magnesium gallate (MgGa₂O₄) (space group #62), (302) facet by r2SCAN meta-GGA => surface energy γ 1.43 J m⁻²
In₃BiTe₄ (space group #139) by r2SCAN+rVV10 => B0 47 GPa
Cu6Sn4Si6P12S (space group I-43m) by r2SCAN meta-GGA => net magnetization 0.00 Bohr magnetons per atom
AgKSe₂ (space group #74) by r2SCAN+rVV10 => calculated band gap 0.00 eV
hafnium oxysulfide (HfOS) (space group #129) by HSE06 hybrid DFT (remark: with spin-orbit coupling) => energy relative to competing phases 51 meV atom⁻¹
AlFe₅Si₄ (space group #123) by r2SCAN meta-GGA => √⟨v_F²⟩ 5.83 10⁵ m/s, plasma energy along the a direction 4.38 eV, ωp,b 4.38 eV, Drude plasma frequency for E ∥ c 3.20 eV
silicon carbide (SiC) (space group #148) by G0W0@r2SCAN => lowest direct r2SCAN+G0W0 bandgap 4.38 eV, r2SCAN-based G0W0 direct–fundamental gap difference 0.11 eV [measured: SiC (cubic, F-43m): smallest direct gap = 6.0 eV (300 K)]
scandium aluminate (ScAlO₃) (space group #194), (101̄0) facet by r2SCAN meta-GGA => surface energy γ 1.39 J m⁻²
half-Heusler IrTaGe, temperature: 300, grain: 20 by Boltzmann equation in r2SCAN+rVV10 => orientation-averaged phonon thermal conductivity at 300 K from r²SCAN Boltzmann transport calculations 35.63 W/m·K, lattice thermal conductivity along the least conductive direction at 300 K (BTE, r2SCAN) 35.63 W/m·K, ratio of κL in the most conductive direction to that in the least conductive at 300 K (Boltzmann transport, r²SCAN) 1.00, r2SCAN Boltzmann-equation mean phonon linewidth relative to frequency at 300 K 0.23 %, ratio of coherence conductivity κc to total lattice thermal conductivity κL at 300 K (BTE with the r2SCAN functional) 0.46 %, average lattice thermal conductivity at 300 K for a grain size of 20 nm (r2SCAN+rVV10) 8.1 W/m·K
In₅As₃Se₃ (space group #25), (110) facet by r2SCAN+rVV10 => surface energy γ 0.68 J m⁻²
cadmium tellurite (CdTeO₃) (space group #62), temperature: 300 by Boltzmann equation in PET-MAD, on a structure that the potential relaxed and DFT didn't => proportion of lattice thermal conductivity due to interband phonon tunnelling at 300 K (Boltzmann transport, machine-learned interatomic potential) 54.05 %, four-phonon scattering rate normalized to the total rate for heat-carrying phonons at 300 K (BTE with MLP force constants) 19.4 %, phonon mean free path at 50% cumulative lattice thermal conductivity at 300 K (BTE, machine-learning potential) 4.1 nm, phonon thermal conductivity along a at 300 K from the BTE with MLIP force constants 1.01 W/m·K, phononic thermal conductivity κph parallel to the crystallographic b axis at 300 K from the BTE with a machine learning potential (MLP) 0.78 W/m·K, κL,c(300 K) from MLIP + phonon BTE 0.70 W/m·K
Bi₃LuSr₃ (space group #62) by Boltzmann equation in r2SCAN+rVV10 => ratio of coherence conductivity κc to total lattice thermal conductivity κL at 300 K (BTE with the r2SCAN functional) 11.16 %, ratio of κL in the most conductive direction to that in the least conductive at 300 K (Boltzmann transport, r²SCAN) 1.48, lattice thermal conductivity along the least conductive direction at 300 K (BTE, r2SCAN) 0.77 W/m·K, r2SCAN Boltzmann-equation mean phonon linewidth relative to frequency at 300 K 1.75 %, orientation-averaged phonon thermal conductivity at 300 K from r²SCAN Boltzmann transport calculations 0.89 W/m·K